DFT results

With PBE, we obtain for AgNiPI (space group R3m) (remark: doubtful: it includes the strain energy of another functional's geometry) a formation energy from the elements of 0.11 eV atom⁻¹. With PBE+D3(BJ), we obtain for Ga₄TeSe₂S (space group R3m) a hole conductivity effective mass (directional harmonic mean) of 0.277 mₑ.